Simulation summary

[DFT-r2SCAN] BaBr2O4 (C2/m): magnetic moment per atom = 0.00 Bohr magnetons per atom
[r2SCAN+rVV10] HfWAs4 (Cm): magnetic moment per atom = 0.00 Bohr magnetons per atom
[vdW-DF-cx] SrPb2Cl6 (P31m): magnetic moment per atom = 0.00 Bohr magnetons per atom
[r2SCAN+rVV10] cesium mercury bismuth antimonide Cs2Hg2BiSb (Pmm2): magnetic moment per atom = 0.00 Bohr magnetons per atom